freestanding (101)-oriented nonpolar Pbcn ZrO2 thin film with a thickness of 8 cation layers, indexed on a 5.0 × 5.6 × 5.2 Å cell, with 2 H2O taken up on each face per 41 Å² cell / LDA on r²SCAN+rVV10 geometries (remark: the same calculation in r2SCAN+rVV10 missed its lab check; the Pbcn crystal isn't quite a minimum; it may have no barrier to the lower form; rough, as the bare film leaves this phase; only metastable) / ΔE_ads per H2O vs. the bare slab (exothermic if negative) -1.357 eV
unsupported 8-cation-layer (001) slab cleaved from ferroelectric o-HfO2 (Pca21), polar axis c, with 2 H2O taken up on each face per 26 Å² cell, faces named by its polarization as cut / HSE06 on r²SCAN+rVV10 geometries (remark: the same calculation in r2SCAN+rVV10 missed its lab check; the film left that phase as it relaxed, and what it became depends on the search; rough, as the bare film leaves this phase) / ΔE_ads per H2O vs. the bare slab (exothermic if negative) -1.217 eV
a free-standing (001) film of 6 cation layers cut from polar orthorhombic (Pca21) Hf0.5Zr0.5O2, polar axis c, Hf and Zr in alternate planes, 1×2 cell, with 2 × (OH⁻ added on the positive face and H⁺ added on the negative face) per 53 Å² cell / PBEsol on r²SCAN+rVV10 geometries (remark: not checked against measurements; rough, as the bare film leaves this phase) / E_ads per charge pair put on the faces of the bare film by taking up H2O (negative if favourable) -1.418 eV